Simulation summary

compound  space group  case  theory  remark  result
Ga₂O₉Y₄  P2₁/c, No. 14  -  r²SCAN  -  shear modulus 63 GPa; elastic modulus 163 GPa
CrO₆VW  P4₂nm, No. 102  -  r²SCAN+U  -  theoretical bandgap 1.19 eV
FeK₂O₃  C2/c, No. 15  -  r²SCAN+U  -  compression modulus 57 GPa
Ge3Te5S  Cc  (021) surface  r²SCAN  -  specific surface energy 0.20 J/m²
Al₄CuSc  P4/mmm, No. 123  (001)-oriented surface  r²SCAN  -  specific surface energy 1.44 J/m²
Ti6Fe7  R-3  -  r²SCAN  -  ΔH_f -0.19 eV/atom
GaS₄Sc₂  C2/m, No. 12  -  a learned potential, at 300 K with vibrations, on a structure that the potential relaxed and DFT didn't  -  V(300 K) from an ML potential including phonons 22.18 Å³/atom
NiP  Fm3̄m, No. 225  -  r²SCAN  -  ΔH_f -0.20 eV/atom
Hf₃N₆W  Ia3̄, No. 206  -  HSE06  -  theoretical smallest direct gap 1.96 eV
Al₄BeS₇  C2, No. 5  temperature: 300  Boltzmann equation in the hybrid HSE06  -  κ_l,avg (HSE06, T = 300 K) 16.1 W/m·K; lattice contribution to the thermal conductivity at 300 K, minimized over direction (Boltzmann equation, HSE06 hybrid functional) 14.56 W/m·K; HSE06 Boltzmann-transport lattice thermal conductivity anisotropy (highest/lowest direction) at 300 K 1.19; mean relative phonon linewidth at 300 K (BTE, HSE06) 0.63 %; coherence fraction κ_C/κ_L at 300 K (HSE06, BTE) 0.78 %
GeS₄Si  P4̄m2, No. 115  (101)-oriented surface  r²SCAN+rVV10  -  specific surface energy 0.56 J/m²
Zr2S3Cl  R-3m  -  r²SCAN  -  volume per atom 23.4 Å³/atom
AsGeO₆Pb  P312, No. 149  -  r²SCAN+rVV10, from the Fermi surface  -  average plasma frequency 2.93 eV
In₃Sb₂Sn₃  P4̄m2, No. 115  -  r²SCAN, from the Fermi surface  -  average plasma frequency 2.54 eV
Ge₂Li₄N₆Sr₃  C2/m, No. 12  (201)-oriented surface  r²SCAN  -  specific surface energy 0.51 J/m²
CuHgInTe₃  P2₁, No. 4  -  HSE06  -  theoretical bandgap 0.68 eV
Cu₁₀Mn₃S₈  Cc, No. 9  -  r²SCAN  the magnetic order is undecided  magnetization M 0.00 μ_B/atom
NbSiTi₂  Cmcm, No. 63  -  r²SCAN  -  compression modulus 157 GPa
B₂HfTi  Pmc2₁, No. 26  -  r²SCAN  -  compression modulus 207 GPa
CdCs₂GeSe₄  Pca2₁, No. 29  temperature: 300  r²SCAN+rVV10  -  proportion of heat-carrying phonon scattering due to four-phonon interactions in an r2SCAN BTE calculation at 300 K 17.5 %; phonon mean free path at 50% cumulative lattice thermal conductivity at 300 K (BTE, r2SCAN) 13.2 nm
Cu₃GaHgSiTe₈Zn₂  P222, No. 16  -  strained cells' levels (r²SCAN, without spin-orbit coupling)  -  deformation potential E_def of the valence band 2.1 eV
CuMg₄O₁₂V₃  I4̄2d, No. 122  -  HSE06  -  theoretical smallest direct gap 2.88 eV; density 3.76 g/cm^3; energy above the convex hull of competing phases 28 meV per atom
MoCrC2  P-6m2  (10-12) surface, no spin  r²SCAN  -  specific surface energy 3.40 J/m²
La₂O₄Sr  I4̄2d, No. 122  (100)-oriented surface  r²SCAN  -  specific surface energy 0.92 J/m²